wurtzite AlN in P63mc, B on Al's site next to S on N's site, charge 0, spin 1/2, about Cs symmetry, nucleus: Al with 4 N at 1.88 to 1.92 Å, 2.49 Å from the atom with the most spin, mean of 2 alike by PBEsol on HSE06 geometries (remark: this charge is never the stable one; the isotropic part lacks core polarization) => isotropic ²⁷Al hyperfine coupling a -1.72 MHz, axial ²⁷Al hyperfine coupling b (A∥ = a + 2b) 5.17 MHz
α-aluminium oxide, Na on the Al site (Na_Al), charge 0, spin 1, about C1 symmetry, nucleus: Al with 6 O at 1.81 to 2.02 Å, 1.88 Å from the atom with the most spin, mean of 2 alike by DD-PBE0 on HSE06 geometries (remark: the isotropic part lacks core polarization) => isotropic ²⁷Al hyperfine coupling a -14.4 MHz, axial ²⁷Al hyperfine coupling b (A∥ = a + 2b) 0.55 MHz